First-principles data

When 4H-SiC (P63mc) doped with selenium to 1.3×10²¹ cm⁻³ (2.78% of the silicon sites) (r2SCAN cell dimensions of the dopant-free crystal, periodic neutral dopants, k site 4-fold coordinated by C, local point group 3m, spin-orbit effects excluded) is calculated with LAK on r²SCAN geometries (remark: not checked against measurements; another form is close in energy, and other methods may prefer it; other states lie between the host-like edges), the theoretical change in the gap between the host-like VBM and CBM on doping is -0.074 eV.
We ran LAK on r²SCAN+rVV10 geometries on 2H-phase WS₂ (P63/mmc) with 6.25% substitution of Cl for S (dopant density 2.3×10²¹ cm⁻³) (bulk layered, fixed cell of the undoped crystal (r2SCAN+rVV10), periodic neutral dopants, 3m site, SOC excluded) (remark: the same calculation in HSE06 missed its lab check; another form is close in energy, and other methods may prefer it; its carriers are neither clearly free nor bound) and found that its theoretical change in the gap between the host-like VBM and CBM on doping is -0.146 eV.
We ran TASK on r²SCAN geometries on InAs (F-43m) with Hg on 1.56% of the In sites (2.8×10²⁰ cm⁻³) (periodic array of neutral dopants, at the undoped r2SCAN+rVV10 lattice, no spin-orbit coupling) (remark: the same calculation in HSE06 missed its lab check) and found that its theoretical change in the gap between the host-like VBM and CBM on doping is -0.058 eV.
We ran TASK on r²SCAN geometries on bulk CdTe (F-43m) in which 1.56% of the tellurium sites are occupied by phosphorus (impurity density 2.3×10²⁰ cm⁻³) (non-SOC calculation, ordered array of charge-neutral dopants, undoped r2SCAN+rVV10 cell parameters) (remark: the same calculation in HSE06 missed its lab check) and found that its theoretical change in the gap between the host-like VBM and CBM on doping is -0.024 eV.